Computed values

Formula; Case; Method; Remark; Result
the aqueous equilibrium [WF5(H2O)] + F⁻ ⇌ [WF6]⁻ + H2O; -; r2SCAN-D4/SMD//B3LYP-D4 with 12 explicit outer waters; "the same calculation in ωB97M-V/SMD missed its lab check; the method's mean absolute error on like measurements is 1.9 log units; a species often fell apart among outer waters"; log10 of the binding constant at 25 °C 0.3
displacement of 3 H2O from [Cu(H2O)6]²⁺(aq) by C2H2O2S²⁻(aq) to form [Cu(C2H2O2S)(H2O)3](aq); ligand, in any protonation state: thioglycolate; ωB97M-V/SMD//B3LYP-D4 with 12 explicit outer waters; "this method missed its lab check; the method's mean absolute error on like measurements is 1.8 log units"; "log10 of the binding constant at 25 °C 14.3; standard Gibbs energy of reaction at 25 °C -81.8 kJ/mol"
the aqueous equilibrium [Ga(H2O)6]³⁺ + C3H3N2⁻ ⇌ [Ga(C3H4N2)(OH)(H2O)4]²⁺ + H2O; ligand, in any protonation state: pyrazole; r2SCAN-D4/SMD//B3LYP-D4 with no outer waters; "the same calculation in ωB97M-V/SMD missed its lab check; the method's mean absolute error on like measurements is 8.8 log units"; log10 of the binding constant at 25 °C 26.5
the aqueous equilibrium [Ga(H2O)6]³⁺ + CHO2⁻ ⇌ [Ga(CHO2)(H2O)5]²⁺ + H2O; ligand, in any protonation state: formate; PBE0-D3(BJ)/SMD//B3LYP-D4 with 12 explicit outer waters; "the same calculation in ωB97M-V/SMD missed its lab check; the method's mean absolute error on like measurements is 2.2 log units"; log10 of the binding constant at 25 °C 3.4